HSE06 on r2SCAN geometries gives a Zn atom (bonded to 4 O at 1.94 to 2.07 Å) in low-density a-InGaZnO4 model with ρ = 5.24 g·cm⁻³ (defect-free quenched configuration #4) (remark: such values missed their lab check; a learned potential made the glass) a ⁶⁷Zn NQCC (C_Q) of 20.7 MHz.
HSE06 on r2SCAN geometries predicts that an O atom (bonded to 3 In and 1 Zn; 2.75 Å from the defect) at an O vacancy holding two H (charge +2; as one H on metal and a hydroxyl; the missing O was bonded to 3 In and 1 Zn; nearest metals In at 1.9 Å, In at 2.3 Å, Zn at 2.6 Å, In at 2.8 Å and In at 3.4 Å) in amorphous oxide with a metal composition of In:Ga:Zn = 10:1:1 (remark: such values missed their lab check; a learned potential made the glass) has a nuclear quadrupole coupling constant C_Q of ¹⁷O of 2.63 MHz.
ωB97X-D3(BJ) gives the transition state of the gas-phase ligand exchange HfCl4 + Si2H6 → HfHCl3 + SiH3SiH2Cl (singlet path) a Hf-Cl distance (breaking bond) of 2.57 Å, a bond order (Mayer) of the Hf–Cl bond undergoing cleavage of 0.52, a Si-H distance (breaking bond) of 1.73 Å, a bond order (Mayer) of the Si–H bond undergoing cleavage of 0.42, an interatomic distance R(Hf-H) of the incipient bond of 1.93 Å and a Hf–H Mayer bond order (forming bond) of 0.47.
LAK ΔSCF on r2SCAN geometries predicts that an In atom (neighbours O at 2.01, 2.05, 2.10, 2.15, 2.40 and 2.63 Å; nearest metal Ga at 2.94 Å; 3.39 Å from the defect) at interstitial H (charge +1; as a hydroxyl; nearest metals Zn at 2.4 Å, Ga at 2.5 Å, In at 2.6 Å, In at 2.9 Å and Ga at 3.0 Å) in amorphous oxide with a metal composition of In:Ga:Zn = 3:2:1 (remark: not checked against measurements; a learned potential made the glass; without the cell's charged background, about 0.2 eV higher per unit of positive charge) has a ΔBE(In 3d) relative to the In mean in the defect-free film of 0.16 eV.